the aqueous equilibrium [RuF5(H2O)]²⁻ + F⁻ ⇌ [RuF6]³⁻ + H2O | PBE0-D3(BJ)/SMD//B3LYP-D4 with no outer waters (remark: the same calculation in ωB97M-V/SMD missed its lab check; the method's mean absolute error on like measurements is 8.8 log units) | base-10 logarithm of the binding constant K at 25 °C: 4.3
Te-doped 3C-SiC (F-43m) with 3.7% of the C sites substituted (1.8×10²¹ cm⁻³), neutral dopants arranged periodically, fixed undoped r2SCAN cell, without spin-orbit interaction | LAK on r2SCAN geometries (remark: not checked against measurements; its carriers just fill a band of the ordered array, and might be free in a random alloy) | host-core-aligned shift of the valence band maximum (VBM) with doping: 0.224 eV | fraction of spectral weight preserved at the valence band edge: 68 % | proportion of the VBM wavefunction residing on Te: 22 % | energy shift of the bottom of the conduction band on doping, with the cores of the host atoms lined up: -0.491 eV | band-unfolding weight of the CBM state: 89 % | proportion of the CBM wavefunction residing on Te: 4.9 %
α-PbO2 phase of TiO2 with 1 In substituting for Ti and 1 F for O per 8-formula-unit cell, stress-free P1 structure, lowest-energy arrangement identified | r2SCAN+rVV10 (remark: not checked against measurements; the α-PbO2-type cell's phonons weren't tested) | average Ti–ligand bond length: 1.934 angstrom | ECN of Ti: 5.4 | average In–ligand bond length: 2.115 angstrom | ECN of In: 5.8
monoclinic HfO2 (No. 14), Si_Hf defect, charge +1, spin 1/2, about C1 symmetry, nucleus: Hf with 7 O at 2.03 to 2.27 Å, 2.15 Å from the atom with the most spin | HSE06 hybrid DFT (remark: the isotropic part lacks core polarization) | ¹⁷⁷Hf Fermi contact hyperfine interaction: -8.14 MHz | axial part (A∥ − A_iso)/2 of the ¹⁷⁷Hf hyperfine tensor: 0.69 MHz
ZnO(0001) (wurtzite, hydroxylated, 5.6 bridging OH/nm²), C atom (in C6H6N; bonded to H and 2 C; one of 5 alike) of the adsorbed product of the step OH* + aniline → NHPh* + H2O, adsorbate coverage of 0.92 per nm² | r2SCAN ΔSCF on r2SCAN+rVV10 geometries (remark: not checked against measurements; the slab has an unscreened polarization field; the product may have lower forms) | core-level C 1s binding-energy shift (relative to C bonded to H and 2 C in gaseous aniline, 1.39 and 1.40 Å from its heavy neighbours): -2.42 eV | initial-state part of the C 1s shift (relative to C bonded to H and 2 C in gaseous aniline, 1.39 and 1.40 Å from its heavy neighbours): -1.10 eV | final-state (screening) part of the C 1s shift (relative to C bonded to H and 2 C in gaseous aniline, 1.39 and 1.40 Å from its heavy neighbours): -1.32 eV
the gas-phase reaction Zn(iPr)2 + HF → Zn(iPr)F + C3H8 | PBE0-D3(BJ) (remark: not checked against measurements) | reaction enthalpy at 298 K: -120.7 kJ mol⁻¹ | entropy of reaction at 298 K and 1 bar: 14 J/(mol K)
hydroxylated monoclinic ZrO2(-111), with 4.5 bridging OH per nm², Ru atom (bonded to 4 O, and to 2 O of the surface) of intact adsorbed RuO4, coverage 0.75 per nm² | r2SCAN on r2SCAN+rVV10 geometries (remark: a bond of the surface opens) | Ru Bader charge (ground state): 2.25 e
gas-phase EI fragmentation pathway TaF(OH) + e⁻ → [TaF]⁺ + OH + 2e⁻ | ωB97M-V//ωB97X-D3(BJ) (remark: not checked against measurements; a ground state's spin is unsure) | thermodynamic energy threshold E_thr at 0 K: 13.04 eV
bare Cu(111) slab, tetrakis(dimethylamido)hafnium adsorbed on a full inhibitor layer of pyridine (bound by pyridine → C5H4N* + ½ H2; 4.7 per nm²), less one molecule per cell,, surface cell area 1.48 nm², p = 10 Pa | transition-state theory on rev-vdW-DF2//r2SCAN+rVV10 (remark: not checked against measurements; with estimated vibrations) | log10 of the equilibrium fractional coverage by the intact molecule at 250 °C, ignoring reactions: -8.6
rutile GeO2 (No. 136), N_O-Vac_O pair, charge +2, spin 1/2, about C2v symmetry, nucleus: O with 3 Ge at 1.88 to 1.90 Å, 3.21 Å from the atom with the most spin, mean of 2 alike | HSE06 hybrid DFT | a_iso(¹⁷O): 0.53 MHz | A_dip(¹⁷O) (A∥ = A_iso + 2A_dip): -0.61 MHz | ¹⁷O nuclear quadrupole coupling e²Qq/h: 7.95 MHz | η_Q: 0.13 | Voronoi spin population of the atom: 0.002 electrons | l = 1 component of the spin population in the atom's PAW sphere: 0.001 electrons
clean (0001)-oriented α-Al2O3 surface, C atom (in CF; bonded to F, and to O and Al of the surface) of reacted CF2 (split into CF (on Al and O) and F (on Al)), adsorbate coverage of 0.73 per nm² | PBEsol ΔSCF on r2SCAN+rVV10 geometries (remark: not checked against measurements; other products may be lower; less sure, as electrons probably drifted into a level that the hole pulls down) | C 1s binding energy shift relative to C bonded to 2 F in gas-phase CF2: -4.54 eV
RuF2 on Ru(0001) | rev-vdW-DF2 | Bader net charge Q_ads: -0.47 e | ΔΦ upon adsorption (1 adsorbate per 1.02 nm²): 0.73 eV | highest adsorbate normal-mode frequency (harmonic approximation): 603 1/cm
gaseous MoCl3(OEt)⁺, cation of: trichloro(ethoxo)molybdenum | ωB97M-V//ωB97X-D3(BJ) | multiplicity of the most stable spin state: 2
dehydrogenation of N2H4* to NH2NH* by adsorbed N,N'-dimethylacetamidinate to form the adsorbed amidine on Ir(111), HMe-amd: N,N'-dimethylacetamidine, Me-amd: N,N'-dimethylacetamidinate | rev-vdW-DF2 (remark: not checked against measurements) | reaction energy E_rxn, non-interacting separate adsorbates: -0.19 eV
4H-SiC (P63mc), B on C's site next to F on C's site, 4H polytype, charge +1, spin 1/2, on the quasi-cubic site of C and the quasi-cubic site of C, about C1 symmetry, nucleus: Si with 2 C at 1.83 to 1.84 Å and 1 B at 1.87 Å, 3.42 Å from the atom with the most spin | PBEsol on HSE06 geometries (remark: this charge is never the stable one) | Voronoi spin population of the atom: 0.133 electrons
polar orthorhombic (Pca21) HfO2 with Al on 12.5% of the cation sites and Nb on 12.5% of the cation sites, stress-free, one quasi-random Hf24Al4Nb4O64 cell, single domain, axis 1 the long one and 3 along the polarization as counted from fluorite | r2SCAN+rVV10 (remark: not checked against measurements; uncertain, as one strain is very soft) | d33: -6.1 pm/V | d31: -19.8 pm/V | d32: -0.1 pm/V | d15: -17.3 pm/V | d24: 0.9 pm/V
dissociation of gas-phase SeOF3⁺ into SeF3⁺ and O | ωB97M-V//ωB97X-D3(BJ) (remark: not checked against measurements) | dissociation energy D_0: 1.05 eV
2H-WS2 (P63/mmc), Ta on W's site, 2H polytype, at the measured lattice, charge -1, atom: W with 6 S at 2.40 to 2.41 Å, 3.2 Å from the defect | r2SCAN ΔSCF (remark: such values missed their lab check, which had only other elements) | W 4f core-level binding energy shift from the defect-free crystal: -0.53 eV | initial-state contribution to the W 4f core-level shift relative to the perfect crystal: -0.53 eV | final-state contribution to the W 4f core-level shift relative to the perfect crystal: 0.00 eV
the gas-phase dissociation AlMe3(NH3) → AlMe3 + NH3 | B2GP-PLYP-D3(BJ)//ωB97X-D3(BJ) (remark: not checked against measurements) | ΔE_diss(0 K): 0.98 eV
gaseous Zn(OiPr)2, name: diisopropoxozinc | binary-encounter-Bethe (BEB) theory on Hartree-Fock orbitals with an ωB97M-V threshold (remark: not checked against measurements) | peak electron-impact total ionization cross section (TICS): 21.1 Å² | electron energy at the peak of the ionisation cross section: 84 eV
β-Si3N4(0001) with 6.0 OH and 6.0 NH per nm², reaction C3H9Si* + H2 → C3H10Si + H* at a full inhibitor layer of (dimethylamino)trimethylsilane (bound by SiMe3(NMe2) + H* → SiC3H9* + C2H7N; 2.0 per nm²), 1.50 nm² cell | r2SCAN+rVV10 (remark: this method missed its lab check on layers' densities and losses; the slab has a lower form) | activation barrier relative to the adsorbed state: 2.62 eV | E_TS − E(separated reactants): 2.60 eV | ΔE_rxn (separated reactants → adsorbed products): 0.98 eV | ΔE, separated reactants → separated products: 1.42 eV | byproduct desorption energy, E_des: 0.44 eV
WSi2, step along [1-11] on the (110) surface, C11b structure, unreconstructed, one layer high, from the vicinal (3 2 -1) surface with terraces 9.8 Å wide, lowest-energy edge termination in PBEsol at midway chemical potentials, whose least coordinated atom is Si with 5 neighbours, stoichiometric | RPBE on rescaled PBEsol geometries (remark: such dipoles came out smaller than the few measured ones) | dipole moment per step-edge period μ_step (positive for a work function decrease): -0.209 D
P42/nmc ZrO2 containing 3.12 cation% Gd, 3.12 cation% Sc and compensating vacancies on 1.56% of O sites, σ = 0, single SQS configuration, Zr30GdScO63 | r2SCAN+rVV10 (remark: not checked against measurements) | mean electronic dielectric constant: 5.05
SiI2CH3 adsorbed on Si-terminated Mo3Si(110) | r2SCAN+rVV10//rev-vdW-DF2 (remark: the same calculation in rev-vdW-DF2 missed its lab check) | ΔE_f [CH4(g)/SiH4(g)/HI(g)/H2(g) reference]: -3.21 eV